Calculated properties

Y2ONCl (P3m1) / r2SCAN+D4 / net magnetization 0.0 μ_B/atom
Cd1 F3 Na1 (Pnma) / DFT-r2SCAN / clamped-ion dielectric permittivity ε(∞) 2.23 / lowest zone-center optical phonon frequency -77 1/cm / highest optical phonon frequency for q → 0 including the nonanalytic term 472 1/cm
Cr1 Cu2 S4 Sn1 (I-42m) / r2SCAN+rVV10 / maximum on-site magnetic moment 3.24 Bohr magnetons / saturation magnetization 0.00 T / energy by which FM order is favored over the best competing order -14 meV per magnetic atom
Hg1 Rb1 Sc1 Te3 (Cmcm) / r2SCAN, of the electrons alone, at long wavelengths / n 2.814 / birefringence Δn 0.866